DFT results

DFT-r2SCAN gives Pd$_{6}$Cu$_{5}$Sn in Cmmm a ρλ along the worst axis of 19.6 ×10⁻¹⁶ Ω m².